DFT results

compound, symmetry, theory, result
BeAl2Ge2O8, I41/acd, DFT (r2SCAN), cell volume per atom 9.3 Å³ per atom
Mg₁₅TiV₄O₂₀, "P-1, No. 2", r2SCAN+U, heat of formation -2.83 eV per atom
WS₂, "P-62c, No. 190", r2SCAN+D4, total magnetic moment per atom 0.00 μB/atom
Zr₂IrPtAuHg, "Amm2, No. 38", DFT (r2SCAN), cell volume per atom 18.3 Å³ per atom